Computed values

When the (11-20) surface of Co3Ag (space group P-6m2) (3.9 Å film) is calculated with PBEsol+DMFT, the theoretical band-gap energy is 0.00 eV.
We ran r²SCAN on tetragonal CrRh₂ (001) (space group I4₁/amd, tetragonal) (t_film = 16.9 Å) (remark: doubtful) and found that its theoretical band-gap energy is 0.00 eV.
We ran r²SCAN+SOC on the (110) surface of Nb8W (space group I4/mmm) (6.9 Å film) and found that its theoretical band-gap energy is 0.00 eV.
We ran WC on cubic CaAlF₆ (001) (space group Fm3̄m, cubic) (t_film = 8.1 Å) and found that its theoretical band-gap energy is 0.00 eV.
When orthorhombic K₂TlBr₃ (010) (space group Immm, orthorhombic) (t_film = 9.8 Å) is calculated with HSE06, the theoretical band-gap energy is 4.66 eV.
We ran HSE06 on hexagonal ScPtNiGa (101̄0) (space group P6₃mc, hexagonal) (t_film = 7.2 Å) and found that its theoretical band-gap energy is 0.00 eV.
We ran HSE06 on orthorhombic Au₅Ag₄In₂ (100) (space group Pbam, orthorhombic) (t_film = 10.5 Å) and found that its theoretical band-gap energy is 0.00 eV.
When tetragonal Zr₂Co₂Sn (100) (space group P4/mbm, tetragonal) (t_film = 10.6 Å) is calculated with r²SCAN, the theoretical band-gap energy is 0.00 eV.